With WC, we obtain for the yttrium silicide YSi₂ [P6/mmm] an electronic density of states near the Fermi level (within about 0.4 eV) of 0.527 states/eV per atom. With DFT (PBEsol), we obtain for a V_{Ge}⁰ center in lanthanum silver aluminum germanide La₃AgAl₃Ge₂ [P31m] (calculated in a cell of 27 atoms) an electronic density of states near the Fermi level (within about 0.4 eV) of 0.516 states/eV per atom.